1. PtGaAl (space group F4̄3m): r2SCAN bulk modulus 141 GPa